tetragonal FP₂RbW (P4/mmm, no. 123) was studied in r2SCAN, where its formation energy from the elements equals -0.64 eV/atom. hexagonal N₂TiW (P6̄m2, no. 187) was studied in LDA (remark: doubtful: it includes the strain energy of another functional's geometry), where its formation energy from the elements equals -1.66 eV/atom. trigonal ordered NbGe₀.₅Sn₀.₅ (P3m1, no. 156) was studied in PET-OMat-S (machine-learned potential), where its formation energy from the elements equals 0.25 eV/atom. rock-salt CTi was studied in revPBE, where its formation energy from the elements equals -0.90 eV/atom. In the lab, it shows a formation enthalpy of -183.4 kJ/mol (298 K).